Within r2SCAN+rVV10, the band of the antisymmetric N-H stretch of weakly hydrogen-bonded NH2 bonded to two Hf (2 modes per cell) at the reacting site after the step N-H* + HfCl4 → N-HfCl3* + HCl on aminated monoclinic HfO2(001), with 3.8 bridging NH2 and 3.8 bridging OH per nm² (1.1 nm² cell) (remark: the product may have lower forms) is found to have an avg. bond length (stretching bonds) of 1.016 angstrom, a Cartesian harmonic force constant k coupling the two atoms along their bond of 40.2 eV/Å² and a hydrogen-to-chlorine distance in the hydrogen bond of 2.47 angstrom.
Within rev-vdW-DF2, the band of the Sn-O stretch of OH bonded to Hf and Sn (one mode per cell) at the reacting site after the step Sn-O-H* + HfCl4 → Sn-O-HfCl3* + HCl (earlier: SnCl4 binds at O-H and loses Cl as HCl, then H2O replaces the grafted group's Cl with OH, releasing HCl (three times)) on Q³ α-cristobalite SiO2(101) surface (4.9 SiOH nm⁻²) (A_cell = 1.6 nm²) (remark: the product may have lower forms) is found to have an avg. bond length (stretching bonds) of 2.100 angstrom.
The band of the C-H stretch of CH3 bonded to N (the highest in wavenumber of 3 such; 2 modes per cell) at the reacting site after the step N-H* + Hf(NMe2)4 → N-Hf(NMe2)3* + HNMe2 on amorphous Si3N4 surface terminated with 4.3 NH2 and 4.3 NH groups per nm² (A_cell = 1.2 nm²) was studied in r2SCAN+rVV10 (remark: one small patch, and a learned potential made the glass; the product may have lower forms), where its avg. bond length (stretching bonds) equals 1.093 angstrom and its Cartesian harmonic force constant k coupling the two atoms along their bond equals 29.5 eV/Å².
The band of the C-H stretch of CH3 bonded to N (the 4th highest in wavenumber of 7 such; 5 modes per cell) at the reacting site after the step Ta(NMe2)5 → Ta(NMe2)4* + NMe2* on clean Ru(0001) surface (A_cell = 1.0 nm²) was studied in r2SCAN+rVV10 (remark: the product may have lower forms), where its avg. bond length (stretching bonds) equals 1.101 angstrom and its Cartesian harmonic force constant k coupling the two atoms along their bond equals 27.5 eV/Å².